| Compound | Symmetry | Case | Method | Remark | Result |
|---|---|---|---|---|---|
| defect chalcopyrite HgAl₂S₄ | - | neutral Hg-on-S antisite, 35-atom supercell | r²SCAN+D4 | - | net spin magnetisation per cell 2 μ_B; largest local spin magnetic moment μ_spin 0.189 μ_B |
| MgAc₂O₄ | I4/mmm, no. 139 | neutral Ac monovacancy, 35-atom supercell | PBEsol | doubtful: the moment doesn't fit the electron count, so bands are partly filled on this k-mesh | net spin magnetisation per cell 2.359 μ_B; largest local spin magnetic moment μ_spin 0.241 μ_B |
| Pb₂Ti₃O₈ | P-1, no. 2 | Ga dopant on a Pb site, site fraction 1/4 | PBEsol | doubtful: the moment doesn't fit the electron count, so bands are partly filled on this k-mesh | net spin magnetisation per cell 0.626 μ_B; largest local spin magnetic moment μ_spin 0.112 μ_B |
| Pd₃In | Pm-3m, no. 221 | Ru dopant on an In site, site fraction 1/8 | PBEsol | doubtful | net spin magnetisation per cell 1.92 μ_B |
| La₂NiPtO₆ | C2/m, no. 12 | Al dopant on a Ni site, site fraction 1/4 | SOGGA | not the ground state | net spin magnetisation per cell 5 μ_B; largest local spin magnetic moment μ_spin 1.312 μ_B |
| MnO | R-3m, no. 166 | neutral O monovacancy, biaxially strained by -3.6% in the (0001) plane, cell of 28 atoms | r2SCAN | - | net spin magnetisation per cell 0.000 μ_B; largest local spin magnetic moment μ_spin 4.430 μ_B |
| Ni₂PbPtO₆ | R3, no. 146 | Nb dopant on a Pb site, site fraction 1/4 | PBEsol | doubtful: the result may have an error that comes from the set-up or the analysis | net spin magnetisation per cell 0.108 μ_B |
| InGaZnO₄ | R3m, no. 160 | Na dopant on an In site, site fraction 1/7 | r2SCAN | - | net spin magnetisation per cell 2 μ_B; largest local spin magnetic moment μ_spin 0.183 μ_B |
| CaGe2O5 | Pbam | Nb substituting for Ge (6-fold site), 1 in 8 | SCAN+rVV10 | - | net spin magnetisation per cell 1 μ_B; largest local spin magnetic moment μ_spin 0.728 μ_B |
| delta-GaSe | P6₃mc, no. 186 | Al dopant on a Se site (site 3 of 4), site fraction 1/24 | rVV10 | doubtful: the moment doesn't fit the electron count, so bands are partly filled on this k-mesh | net spin magnetisation per cell 0.750 μ_B; largest local spin magnetic moment μ_spin 0.112 μ_B |
| TaCo₂ | Fd-3m, no. 227 | Li dopant on a Ta site, site fraction 1/8 | r2SCAN | doubtful | net spin magnetisation per cell 20.29 μ_B |
| CrPt2Al4 | C2/m | Si substituting for Al (11-fold site), 1 in 24 | HSE06 | doubtful | net spin magnetisation per cell 0.076 μ_B |
| defect chalcopyrite MnGa₂Se₄ | - | Al dopant on a Mn site, site fraction 1/5 | r2SCAN | - | net spin magnetisation per cell 19.07 μ_B; largest local spin magnetic moment μ_spin 4.329 μ_B |
| Rb2AgFeF6 | Fm-3m | Mg substituting for Ag, 1 in 4 | mBEEF | not the ground state; doubtful | net spin magnetisation per cell 19 μ_B |
| Fr4ClBr3 | Pm-3m | Te substituting for Br, 1 in 12 | r2SCAN | - | net spin magnetisation per cell 1 μ_B; largest local spin magnetic moment μ_spin 0.804 μ_B |
| tetragonal CaWO₄ | - | Hf dopant on a Ca site, doped with 10% hafnium | PBEsol | - | net spin magnetisation per cell 2 μ_B |
| CdI2-type HfS₂ | - | Gd dopant on a Hf site, site fraction 1/9 | optB88-vdW+U | doubtful | net spin magnetisation per cell 6.954 μ_B; largest local spin magnetic moment μ_spin 6.854 μ_B |
| Sr4HfO6 | R-3c | neutral Sr vacancy (8-fold site), 44-atom cell | r²SCAN+D3(BJ) | - | net spin magnetisation per cell 2 μ_B; largest local spin magnetic moment μ_spin 0.464 μ_B |
| SrCaO₂ | P4/mmm, no. 123 | P dopant on an O site (next to 2 Ca and 4 Sr), site fraction 1/16 | vdW-DF-C09 | - | net spin magnetisation per cell 1 μ_B; largest local spin magnetic moment μ_spin 0.542 μ_B |
| SiS₂ | P2₁/c, no. 14 | Mo dopant on a Si site, site fraction 1/12 | rVV10 | - | net spin magnetisation per cell 2 μ_B; largest local spin magnetic moment μ_spin 1.239 μ_B |
| Mn3B2O6 | Pnnm | S substituting for O (site 1 of 2), 1 in 24 | MVS | not the ground state | net spin magnetisation per cell 59.99 μ_B; largest local spin magnetic moment μ_spin 4.609 μ_B |
| WMoS₃Se | Imm2, no. 44 | Fe dopant on a Mo site (site 1 of 2), site fraction 1/4 | LDA | - | net spin magnetisation per cell 1.999 μ_B; largest local spin magnetic moment μ_spin 1.716 μ_B |
| ScTaO₄ | Pmn2₁, no. 31 | P dopant on an O site (site 2 of 4), site fraction 1/16 | LDA | - | net spin magnetisation per cell 1 μ_B; largest local spin magnetic moment μ_spin 0.721 μ_B |
| low cristobalite (SiO₂) | - | Nb dopant on a Si site, doped with 25% niobium | r2SCAN | - | net spin magnetisation per cell 1 μ_B; largest local spin magnetic moment μ_spin 0.423 μ_B |